Calculated properties

crystal, case, method, "mean bond length d_H–Cd from the defect H to its 2 nearest Cd atoms (64-atom host supercell, 1×1×1 k-mesh) [Å]", "mean bond length d_Cl–Cd from the defect Cl to its 2 nearest Cd atoms (64-atom host supercell, 1×1×1 k-mesh) [Å]"
CdTe, "Cl–H defect pair (Cl_Te–H_i), charge 0, Cs symmetry", RPBE at r²SCAN's lattice, 1.877, 2.639